{"formula": "calcium magnesium vanadium oxide CaMg6VO8", "sg": "P4/mmm, no. 123", "case": "neutral antisite vanadium on the magnesium sublattice (site 2 of 3), calculated in a cell of 32 atoms", "xc": "r2SCAN meta-GGA", "mean radial shift ⟨Δr⟩ of the defect's first neighbours (negative if inward) [Å]": 0.031, "maximum change in position of a host atom [Å]": 0.042}